Within PET-OMat-S (machine-learned potential), Nb₂Sn₂TeS₅Se₂ in Cm (remark: doubtful: it includes the strain energy of another functional's geometry) is found to have a ΔH_mix relative to NbSnS₃Se (Pm) and NbSnTe₃Se (Pm) of 6.602 meV per atom.